DFT results

GGA-PBEsol run on AsCo₄Mg₂P₃ (space group Amm2) finished: volume = 13.0 Å3/atom
Stillinger-Weber (force field) run on CdHg2Zn2S5 (space group Cm) finished: volume = 22.8 Å3/atom